Simulation summary

O vacancy with added 2 H near the interface of orthorhombic Hf0.5Zr0.5O2(100) on amorphous SiO2, 0.7 Å from interface 1, on the orthorhombic Hf0.5Zr0.5O2 side by HISS (remark: one site in one model; the passivant doesn't stay bonded at the defect; its depth differs with its charge; the same calculation in HSE06 missed its lab check) -> ε(+4/+2) − E_VBM (orthorhombic Hf0.5Zr0.5O2) 3.23 eV